Calculations on the gas-phase ligand exchange via proton transfer Rh(CH2CHCH2)3 + (CH3)3CNH2 → Rh((CH3)3CNH)(CH2CHCH2)2 + CH3CHCH2 with PBE0-D3(BJ)//ωB97X-D3(BJ) (remark: the same calculation in ωB97M-V missed its lab check on activation energies; the saddle lies below the separated products) yield an enthalpy of activation at 298 K (singlet pathway, from separated reactants) of 74.3 kJ/mol.

With ωB97M-V//ωB97X-D3(BJ), we obtain for the gas-phase protolysis Pt(MeCp)(CH3)3 + CH3OH → Pt(CH3O)(CH3)3 + MeCpH (MeCpH: 1-methylcyclopentadiene) (remark: this method missed its lab check on activation energies; the saddle lies below the separated products) an enthalpy of activation at 298 K (singlet pathway, from separated reactants) of 86.8 kJ/mol.

With CCSD(T)//PBE0-D3(BJ), we obtain for the gas-phase reaction Rh(MeCp)(CO)2 + NH3 → Rh(NH2)(CO)2 + MeCpH (remark: not checked against measurements; the saddle lies below the separated products; the barrier from the reactants' complex may be much higher) an enthalpy of activation, ΔH‡, at T = 298 K for a single step, with separated reactants as the zero of enthalpy of 130.8 kJ/mol.

Calculations on the gas-phase reaction WCl5 + Si(OH)(CH3)(OSiH3)2 → W(OSi(CH3)(OSiH3)2)Cl4 + HCl (second reactant: a molecular model of a silanol beside a methyl; surface modeled: a low-k organosilicate) with ωB97M-V//ωB97X-D3(BJ) (remark: not checked against measurements; strong spin-orbit coupling is left out) yield an activation enthalpy at 298 K relative to the separated reactants on the doublet surface of -25.6 kJ/mol.

With PW6B95-D3(BJ)//ωB97X-D3(BJ), we obtain for the gas-phase reaction Hf(MeCp)2(CH3)2 + cyclo[CH2SiH2CH2SiH2] → Hf(CH2SiH2CH2SiH2CH3)(MeCp)2(CH3) (second reactant: a molecular model of a carbosilane ring of two Si; surface modeled: a low-k organosilicate) (remark: not checked against measurements; another of the model's groups binds in the highest saddle, which may lie too low) an enthalpy of activation at 298 K (singlet pathway, from separated reactants) of 126.5 kJ/mol.

Calculations on the gas-phase addition pathway from MoO2F2 + HCl to MoO(OH)ClF2 with r²SCAN-D4//ωB97X-D3(BJ) (remark: not checked against measurements; part of the path wasn't followed, so the barrier may be higher) yield an enthalpy of activation at 298 K (singlet pathway, from separated reactants) of 32.6 kJ/mol.

Calculations on the gas-phase reaction BCl2(NHtBu) → BCl2(NH2) + Me2C=CH2 with ωB97M-V//PBE0-D3(BJ) (remark: not checked against measurements) yield a one-step activation enthalpy at 298 K of 294.7 kJ/mol, a Gibbs activation energy of the one-step reaction at 298 K and 1 bar of 287 kJ/mol, a Gibbs activation energy of the one-step reaction at 500 K and 1 bar of 282 kJ/mol and a Gibbs activation energy of the one-step reaction at 700 K and 1 bar of 278 kJ/mol.

Calculations on the ligand redistribution NbF5(g) + SiH2Cl2(g) → NbHF4(g) + SiHCl2F(g) with PBE0-D3(BJ)//ωB97X-D3(BJ) (remark: not checked against measurements) yield an enthalpy of activation at 298 K (singlet pathway, from separated reactants) of 59.2 kJ/mol.

With PBE0-D3(BJ), we obtain for the gas-phase reaction IrHCl2 → IrCl + HCl (remark: not checked against measurements; the saddle lies below the separated products) a one-step activation enthalpy at 298 K of 145.5 kJ/mol and a single-step entropy of activation, ΔS‡, at 298 K and 1 bar of 7 J/(mol K).

Calculations on the gas-phase reaction SiH3(NEt2) + NH3 → SiH3(NH2) + HNEt2 with ωB97M(2)//PBE0-D3(BJ) (remark: not checked against measurements; the barrier from the reactants' complex may be much higher) yield an enthalpy of activation, ΔH‡, at T = 298 K for a single step, with separated reactants as the zero of enthalpy of 108.6 kJ/mol.

With ωB97M(2)//PBE0-D3(BJ), we obtain for the gas-phase reaction Sn(NEtMe)2 → Sn(NHMe)(NEtMe) + C2H4 (remark: not checked against measurements) a one-step activation enthalpy at 298 K of 267.3 kJ/mol.

With PW6B95-D3(BJ)//ωB97X-D3(BJ), we obtain for the ligand redistribution Rh(CH2CHCH2)3(g) + SiCl4(g) → Rh(CH2CHCH2)2Cl(g) + SiCl3CH2CHCH2(g) (remark: not checked against measurements; part of the path wasn't followed, so the barrier may be higher) an enthalpy of activation at 298 K (singlet pathway, from separated reactants) of 97.4 kJ/mol.

With ωB97M-V//PBE0-D3(BJ), we obtain for the gas-phase reaction CuCp + H2O → Cu(OH) + CpH (remark: not checked against measurements; the saddle lies below the separated products; the barrier from the reactants' complex may be much higher) an enthalpy of activation, ΔH‡, at T = 298 K for a single step, with separated reactants as the zero of enthalpy of 14.4 kJ/mol, a one-step free-energy barrier at T = 298 K and p = 1 bar, measured from the isolated reactants of 56 kJ/mol, a one-step free-energy barrier at T = 500 K and p = 1 bar, measured from the isolated reactants of 85 kJ/mol and a one-step free-energy barrier at T = 700 K and p = 1 bar, measured from the isolated reactants of 113 kJ/mol.

Calculations on the gas-phase reaction Sn(dmap)2 + H2O → Sn(OH)(dmap) + Hdmap (dmap: 1-dimethylamino-2-propoxo) with ωB97M(2)//PBE0-D3(BJ) (remark: not checked against measurements; the saddle lies below the separated products; the barrier from the reactants' complex may be much higher) yield an enthalpy of activation, ΔH‡, at T = 298 K for a single step, with separated reactants as the zero of enthalpy of 37.3 kJ/mol.

Calculations on the gas-phase reaction V(NEtMe)4 → VH(NEtMe)3 + MeN=CHMe with ωB97M-V//PBE0-D3(BJ) (remark: not checked against measurements) yield a one-step activation enthalpy at 298 K of 192.8 kJ/mol, a Gibbs activation energy of the one-step reaction at 298 K and 1 bar of 199 kJ/mol, a Gibbs activation energy of the one-step reaction at 500 K and 1 bar of 201 kJ/mol and a Gibbs activation energy of the one-step reaction at 700 K and 1 bar of 203 kJ/mol.

With PBE0-D3(BJ), we obtain for the gas-phase reaction BH2(OiPr) → BH3 + Me2CO (remark: not checked against measurements; the saddle lies below the separated products) a one-step activation enthalpy at 298 K of 180.0 kJ/mol and a single-step entropy of activation, ΔS‡, at 298 K and 1 bar of 17 J/(mol K).